Calculated properties

compound  symmetry  case  theory  remark  substitutional energy [eV]
K$_4$PtP$_2$  R$\bar{3}$m  point defect Ba$_{\mathrm{K}}$ (6-fold site), substituted fraction x = 1/16  AM05  doubtful: it includes the strain energy of another functional's geometry  -1.26